Simulation summary

[PBEsol] CuPt-ordered In0.5Ga0.5Sb, (11-20) facet, 9.1 Å film (remark: doubtful: it includes the strain energy of another functional's geometry): surface formation energy = 0.46 J/m²
[PBEsol] MnP-type palladium monogermanide, Ge(i)^× defect, 32-atom cell: maximum change in position of a host atom = 1.997 Å
[vdW-DF-cx] Al7P3Sb3As (P1) (remark: doubtful): average electron effective mass = 0.33 m_0
[MACE-MPA-0 (machine-learned potential)] RuNiSi4 (R-3m), (11-20) facet, 7.7 Å film: surface formation energy = 1.22 J/m²
[PBEsol] YSc2InN4 (I-4m2), neutral In vacancy, 32-atom cell, from the pure elements (remark: doubtful: it includes the strain energy of another functional's geometry): formation energy E_f = 4.52 eV
[PBEsol] delafossite copper gallium oxide, V(Cu)^× defect, 28-atom cell, from the pure elements: formation energy E_f = 1.12 eV
[PET-OMat-S (machine-learned potential)] tellurium (P3_121), (0001) facet, 6.0 Å film: surface formation energy = 0.18 J/m²
[LDA] monoclinic ZrO2 (P21/c), (010) surface, 10.4 Å film: CBM depth below vacuum = 1.77 eV [experimental value: ZrO2 (phase not stated): electron affinity 2.07 eV]